| compound | system | method | remark | ¹¹⁵In Fermi contact hyperfine coupling [MHz] | ¹¹⁵In A-tensor principal value (smallest by absolute value) [MHz] | intermediate-magnitude principal value of the ¹¹⁵In hyperfine tensor [MHz] | ¹¹⁵In A-tensor principal value (largest by absolute value) [MHz] |
|---|---|---|---|---|---|---|---|
| amorphous InGaZnO4 | In atom (neighbours O at 2.10, 2.11, 2.15, 2.20 and 2.27 Å; nearest metal Zn at 3.03 Å; 4.53 Å from the defect) at an O vacancy (charge +1; the missing O was bonded to 2 Ga and 1 Zn; nearest metals Ga at 1.7 Å, Zn at 1.9 Å, In at 2.8 Å, Ga at 2.8 Å and In at 3.4 Å) | HSE06 on r2SCAN geometries | not checked against measurements; a learned potential made the glass; this method's Ga and In couplings were 30 to 70% too small in two measured radicals; the isotropic part lacks core polarization; this form is never the stable one in HSE06 | 109 | 106 | 106 | 114 |